{"formula": "oxygen vacancy near the a-HfO2/a-InGaZn4O7 interface", "case": "1.0 Å deep in the a-HfO2 layer measured from interface 1, bonded to 2 Hf and 1 Zn", "xc": "HSE06", "remark": "one site in one model; a charge may be bound only by the small cell; this method missed its lab check", "67Zn isotropic hyperfine interaction at the main spin-bearing atom, charge state +1 [MHz]": 518.5}
{"formula": "Cu on S's site in free-standing monolayer 2H-MoS2", "xc": "HSE06", "remark": "such values missed their lab check", "(+/0) thermodynamic transition level above the valence band edge [eV]": 0.75, "(+/0) thermodynamic transition level below the conduction band edge [eV]": 1.47, "charge-state transition energy E(+1/0) on the absolute vacuum scale [eV]": -5.62, "(0/-) thermodynamic transition level above the valence band edge [eV]": 1.70, "(0/-) thermodynamic transition level below the conduction band edge [eV]": 0.52, "charge-state transition energy E(0/-1) on the absolute vacuum scale [eV]": -4.67}
{"formula": "bare a-InGaZnO4 surface", "case": "C atom (bonded to H, 2 C and Mg; one of 2 alike) of intact adsorbed MgCp2, adsorbate coverage of 0.86 per nm²", "xc": "HSE06 ΔSCF on r2SCAN+rVV10 geometries", "remark": "not checked against measurements; one small patch, and a learned potential made the glass; partly dissociated, with a bond stretched by over 18%; at best metastable, as a reacted form is lower", "C 1s binding energy minus that of C bonded to H, 2 C and Mg in gaseous MgCp2 [eV]": -0.38}
{"formula": "Ni(EtCp) adsorbed on Ni/Si-terminated NiSi(111)", "xc": "r2SCAN+rVV10//rev-vdW-DF2", "remark": "the same calculation in rev-vdW-DF2 missed its lab check", "E_form (ref. Ni(s), CH4(g), H2(g)) [eV]": 5.66}
{"formula": "gaseous MgCl(NH2)", "case": "name: amidochloromagnesium", "xc": "binary-encounter-Bethe (BEB) theory on Hartree-Fock orbitals with an ωB97M-V threshold", "remark": "not checked against measurements", "10 eV total electron ionisation (EI) cross-section [Å²]": 0.107, "12 eV total electron ionisation (EI) cross-section [Å²]": 0.427, "15 eV total electron ionisation (EI) cross-section [Å²]": 1.71, "20 eV total electron ionisation (EI) cross-section [Å²]": 3.86, "30 eV total electron ionisation (EI) cross-section [Å²]": 6.46, "50 eV total electron ionisation (EI) cross-section [Å²]": 8.37}
{"formula": "diamond (carbon)", "case": "C–C defect pair (C_i–C_i), charge +1, spin 1/2, about C2h symmetry, nucleus: C with 4 C at 1.33 to 1.54 Å, 1.33 Å from the atom with the most spin, mean of 4 alike", "xc": "HSE06", "isotropic ¹³C hyperfine coupling constant [MHz]": -11.0, "axial component b of the carbon-13 hyperfine tensor (A∥ = a + 2b) [MHz]": -2.16, "net unpaired spin inside the atomic Voronoi polyhedron [electrons]": 0.008, "l = 0 projected spin population in the atom's PAW sphere [electrons]": -0.001, "spin-up minus spin-down p occupation in the atom's PAW sphere [electrons]": 0.001}
{"formula": "bare Cu(111)", "case": "S atom (bonded to H and C, and to Cu of the surface) of intact adsorbed EtSH, coverage 1.14 per nm²", "xc": "PBEsol ΔSCF on r2SCAN+rVV10 geometries", "remark": "not checked against measurements", "core-level S 2p3/2 binding-energy shift (relative to S bonded to H and C in gaseous EtSH, after adding the adsorbate-free surface's work function) [eV]": -0.75}
{"formula": "otherwise H-saturated Si(110) surface", "case": "band of the symmetric As-H stretch of AsH2 bonded to Si (mixed with the Si-H stretch of SiH bonded to three Si; one mode per cell) at the reacting site after the step AsH3(g) → AsH2* + H* (at two bonded surface atoms (bare Si and bare Si)), 1.3 nm² surface cell", "xc": "PBEsol", "remark": "not checked against measurements; the product may have lower forms; rough, from few k-points", "total in-plane IR intensity per cell (both components added) [km/mol]": 160}
{"formula": "gas-phase ion-pair formation e⁻ + BCl2(OMe) → BCl(OMe)⁺ + Cl⁻ + e⁻", "xc": "ωB97M-V//ωB97X-D3(BJ)", "remark": "not checked against measurements", "thermochemical threshold Eth(0 K) [eV]": 8.09}
{"formula": "antipolar Pbca phase of Hf0.5Zr0.5O2 with 6.25% cation-site Ta and 3.12% anion-site N substitution", "case": "fully relaxed Hf15Zr15Ta2O62N2 supercell, one special quasi-random structure", "xc": "r2SCAN+rVV10", "Bader charge of Ta (average) [e]": 2.96, "Bader charge of Hf (average) [e]": 2.73, "Bader charge of Zr (average) [e]": 2.68, "Bader charge of N (average) [e]": -1.64, "Bader charge of O (average) [e]": -1.35}
{"formula": "α-cristobalite SiO2(101) with 4.9 Q³ silanols/nm²", "case": "C atom (in C12H34HfN4; bonded to 3 H and C; one of 4 alike) of reacted Hf(NEtMe)4 (turned into C12H34HfN4 (with H2 from the slab, on O)), adsorbate coverage of 0.61 per nm²", "xc": "r2SCAN ΔSCF on r2SCAN+rVV10 geometries", "remark": "its lab check passed, but had no case like this; other products may be lower", "EB(C 1s) (adsorbate-free surface E_vac = 0, calibrated to one experimental line) [eV]": 291.10}
{"formula": "O interstitial near the amorphous HfO2/amorphous InGaZnO4 interface", "case": "host a-InGaZnO4, depth from interface 1: 1.4 Å, bonded neighbors: 1 O at q = +2, 1 Ga and 3 Zn at q = -2", "xc": "HSE06", "remark": "one site in one model; the glass itself may hold the carrier; includes a wider rearrangement of the stack; the defect moves or rebonds away from this site; this method missed its lab check; includes rebonding", "ΔQ between the relaxed geometries of charge states 0 and -2 [amu^½ Å]": 11.9}
{"formula": "BO adsorbed on Al/Co-terminated CoAl(110)", "xc": "optB88-vdW//rev-vdW-DF2", "remark": "the same calculation in rev-vdW-DF2 missed its lab check", "E_f [BH3(g)/H2O(g)/H2(g) reference] [eV]": -2.40}
{"formula": "gas-phase dissociation GaEt2Cl⁻ → GaEtCl⁻ + C2H5", "xc": "ωB97M-V//ωB97X-D3(BJ)", "remark": "not checked against measurements", "reaction energy for dissociation at 0 K [eV]": 1.52}
{"formula": "monoclinic HfO2", "sg": "P21/c", "case": "interstitial C, net spin 0 μB at charge +2 and 1 μB at charge +1", "xc": "DD-r2SCAN", "remark": "the host also self-traps holes; such values missed their lab check", "emission linewidth at 0 K for hole capture by the +1 charge state [eV]": 0.69}
{"formula": "the gas-phase dissociation AlCp → Al + Cp", "xc": "ωB97M-V//ωB97X-D3(BJ)", "remark": "not checked against measurements", "0 K bond dissociation energy [eV]": 4.10}
{"formula": "In-Ga-Zn oxide (amorphous, 2:1:3 metal atomic ratio)", "case": "O atom (bonded to 3 In and 1 Zn; 3.60 Å from the defect) at interstitial H (charge -1; as H on metal; nearest metals Zn at 1.6 Å, Zn at 1.7 Å, In at 2.9 Å, In at 3.1 Å and Zn at 3.3 Å)", "xc": "HSE06 on r2SCAN geometries", "remark": "such values missed their lab check; a learned potential made the glass; usually not the lowest form at this charge", "oxygen-17 quadrupolar coupling C_Q [MHz]": 3.39}
{"formula": "reaction Mo((CH3)3CNH)(NH3)* → Mo((CH3)3CNH2)(NH2)* on Mo/N-terminated β-Mo2N(001)", "xc": "r2SCAN+rVV10//rev-vdW-DF2", "remark": "the same calculation in rev-vdW-DF2 missed its lab check; the program warned about an electronic state; further bonds break past the saddle", "activation energy from the adsorbed reactant [eV]": 1.07}
{"formula": "ZrO2(-111) (monoclinic, clean surface)", "case": "ordered monolayer of the amine C18H39N (R-NH2 → RNH2*, R = octadecyl), 4.51 molecules per square nanometre, with 2 in the computational cell", "xc": "BEEF-vdW on rev-vdW-DF2 geometries", "remark": "not checked against measurements", "monolayer formation energy per molecule from the uncoated substrate and the vapor (negative values favorable) [eV]": -1.61}
{"formula": "Ta in place of one Ir atom 0.6 Å below the Si-terminated IrSi(011) surface", "case": "axes b < a < c", "xc": "r2SCAN+rVV10 on rescaled rev-vdW-DF2 geometries", "remark": "the same calculation in rev-vdW-DF2 missed its lab check on pure metals", "E_f(Ta_Ir) with respect to solid Ta and Ir [eV]": 1.38, "segregation energy relative to the equivalent site 3.5 Å below the surface (negative if this site is favored) [eV]": 0.60}
{"formula": "HfZrO4", "sg": "P-1", "case": "interstitial Ti, an ordered alloy", "xc": "G0W0@r2SCAN + r2SCAN relaxation energies", "remark": "a lower state may be missing; less sure for a partly filled d or f shell; the host's gap may be too narrow; not converged with the cell's size; not checked against measurements", "(3+/2+) thermodynamic transition level above the valence band edge [eV]": 3.19, "(2+/+) thermodynamic transition level above the valence band edge [eV]": 4.13}
{"formula": "gas-phase dissociative electron attachment e⁻ + BMe(AsH3) → B(AsH3) + CH3⁻", "xc": "B2GP-PLYP-D3(BJ)//ωB97X-D3(BJ)", "remark": "not checked against measurements; a ground state's spin is unsure", "thermochemical threshold Eth(0 K) [eV]": 3.74}
{"formula": "interstitial F in amorphous In-Zn oxide (In:Zn = 1:3)", "case": "at a site where it rests at charge -1 as a fluoride ion, with F bonded to Zn at 2.09 Å, Zn at 2.10 Å, Zn at 2.21 Å, Fermi level at the conduction band minimum, against ½F2", "xc": "HSE06", "remark": "a learned potential made the glass; not checked against measurements; one site in one model", "defect formation energy, q = -1 [eV]": -2.76}
{"formula": "the aqueous cleavage of the Ge-O bond of Ge(OH)2F-OSiH3 (a cluster model of SiGe's oxide) by HF2⁻", "case": "3 further explicit waters, etchant at 1 mol/L, associative path", "xc": "ωB97M-V/C-PCM//B3LYP-D4", "remark": "this method missed its lab check", "ΔG_TS4 relative to the sum of the isolated reactants (Ge-O scission, T = 25 °C) [kJ/mol]": -6.9, "Gibbs free energy change from the separated reactants to the product complex at 25 °C [kJ/mol]": -21.2}
{"formula": "gaseous BH2(NEtMe)", "case": "name: (ethylmethylamino)borane", "xc": "B2GP-PLYP-D3(BJ)//ωB97X-D3(BJ)", "IE_v [eV]": 9.49}
{"formula": "H2O(ads) → OH(ads) + H(ads) on Mo(110) at a F precoverage of 10.7 nm⁻²", "case": "supercell area of 1.12 nm²", "xc": "harmonic transition-state theory on rev-vdW-DF2", "remark": "this method missed its lab check on clean surfaces' barriers; the layer has a lower arrangement that the search missed; the barrier may be too high, as the path starts above the reactants' lowest state", "log10 of the forward rate constant in s⁻¹ at 200 °C": 5.5, "log10 of the forward rate constant in s⁻¹ at 300 °C": 6.9, "log10 of the forward rate constant in s⁻¹ at 400 °C": 7.8, "log10 of the reverse rate constant in s⁻¹ at 300 °C, per site at unit coverages": -2.2}
{"formula": "amorphous Ga-Zn oxide (Ga:Zn = 1:1)", "case": "Ga atom (bonded to 4 O at 1.82 to 1.89 Å) (the 2nd highest in coupling of 3 such), defect-free, quenched sample 1", "xc": "r2SCAN with semicore states", "remark": "such values missed their lab check; a learned potential made the glass", "⁷¹Ga C_Q [MHz]": -16.7}
{"formula": "amorphous ternary oxide containing gallium and zinc in a mole ratio of 1 to 5", "case": "Zn atom (bonded to 5 O; to 4 O without the defect; 3.83 Å from the defect) at an O vacancy holding one H (charge -1; as H on metal; the missing O was bonded to 4 Zn; nearest metals Zn at 1.8 Å, Zn at 1.8 Å, Zn at 2.2 Å, Zn at 2.7 Å and Zn at 3.3 Å)", "xc": "HSE06 on r2SCAN geometries", "remark": "such values missed their lab check; a learned potential made the glass; metals trap two of the electrons, and in HSE06 such forms are almost never as stable as charge +1", "C_Q(⁶⁷Zn) [MHz]": 21.8}
{"formula": "dissociation of adsorbed CH2CHCHCO into adsorbed CHCHCHCO and H on Ru(0001)", "xc": "r2SCAN+rVV10//rev-vdW-DF2", "remark": "the same calculation in rev-vdW-DF2 missed its lab check", "activation energy from the adsorbed reactant [eV]": 0.36, "energy of the activated complex relative to the reactant in the gas phase [eV]": -3.39}
{"formula": "the reaction Co(iPr-dad)2(g) + 4 SiH3Cl(g) → CoSi2(s) + 8/3 CH3CCH(g) + 2 SiCl2(g) + 2 CH3CN(g) + C2H4(g) + 2 HCN(g) + 32/3 H2(g)", "case": "iPr-dad: 1,4-diisopropyl-1,4-diazabutadiene", "xc": "ωB97M-V with measured sublimation enthalpies and rev-vdW-DF2's formation energy of the solid", "remark": "this method missed its lab check", "enthalpy of reaction at 298 K [eV]": 11.44}
{"formula": "an isolated pair of neutral Y and Pb atoms", "case": "lowest electronic state found, classical scattering by the repulsive part of the potential, by centre-of-mass energy", "xc": "scalar-relativistic LDA", "remark": "not checked against measurements", "momentum-transfer cross section at 100 eV [Å²]": 5.72, "momentum-transfer cross section at 300 eV [Å²]": 3.62, "momentum-transfer cross section at 1000 eV [Å²]": 2.05, "momentum-transfer cross section at 3000 eV [Å²]": 1.13}
{"formula": "amorphous ternary oxide containing indium and zinc in a mole ratio of 1 to 5", "case": "Zn atom (neighbours O at 1.90 and 1.93 Å; nearest metal Zn at 2.69 Å; 2.02 Å from the defect) at an O vacancy (charge +1; the missing O was bonded to 1 In and 4 Zn; nearest metals Zn at 2.0 Å, Zn at 2.0 Å, Zn at 2.0 Å, In at 2.5 Å and Zn at 2.7 Å)", "xc": "HSE06 on r2SCAN geometries", "remark": "not checked against measurements; a learned potential made the glass; it may ionize in a larger cell; the isotropic part lacks core polarization; this form is never the stable one in HSE06", "⁶⁷Zn Fermi contact coupling constant [MHz]": 137, "⁶⁷Zn hyperfine principal value (smallest in magnitude) [MHz]": 129, "⁶⁷Zn hyperfine principal value (intermediate in magnitude) [MHz]": 134, "⁶⁷Zn hyperfine coupling Azz (largest-magnitude principal value) [MHz]": 148}